* ordered CdPbS0.5Te1.5 in P3m1: DFT-LDA atomic volume 35.6 Å^3/atom
* NaK2Br3 in I4/mmm: r2SCAN meta-GGA average electron effective mass 0.38 m_e
* Sr2HfS4 in Pbam: DFT (PBEsol) atomic volume 24.1 Å^3/atom
* BaRaSe2 in P4/mmm, 1 + 1 superlattice: DFT (PBEsol) (remark: doubtful) average electron effective mass 0.41 m_e
* La2Zn3Al in Cm, at the lattice parameters of Y2Zn3Al: r²SCAN+SOC average DOS within approximately ±0.2 eV of the Fermi level 0.603 states/eV per atom
* CoSi in Pnma: r2SCAN meta-GGA average DOS within approximately ±0.2 eV of the Fermi level 0.478 states/eV per atom
* RhNbO4 in Cmmm: DFT (PBEsol) crystallographic density Dx 6.540 g/cm^3, ⟨dNN⟩ 1.991 Å, a 6.503 Å, b 6.580 Å, c-axis lattice parameter 3.083 Å, mean distance d_avg of the 6 nearest atoms from the Nb site 1.997 Å
* TiSi3C4 in Pmm2: DFT (PBEsol) average electron effective mass 0.47 m_e
* CaMg5As4 in P-3m1: DFT (PBEsol) elastic-constant Debye temperature TD 351.8 K
* PtPbF6 in R-3, at the lattice parameters of PdPbF6: HSE06 hybrid DFT calculated minimum direct band gap 4.495 eV
* ordered Ga0.6Al0.4P0.2As0.8 in R3m, -2.4% uniaxial deformation along [11-20]: PET-OMat-S+D3(BJ) (machine-learned potential) E_strained − E_unstrained 4.617 meV/atom, axial stress under uniaxial loading (tensile positive) -2.784 GPa
* ZrSn3S6Se2 in R-3m: DFT (PBEsol) lowest optical phonon frequency at Γ (imaginary shown as negative) 13.77 cm-1